Simulation summary

crystal & symmetry & system & functional & lowest Γ-point phonon frequency excluding acoustic modes (imaginary reported as negative) [1/cm] \\
\hline
Ca4AsSeSCl & I-4m2 & -1% uniaxial strain along [100] & DFT (PBEsol) & 89.00 \\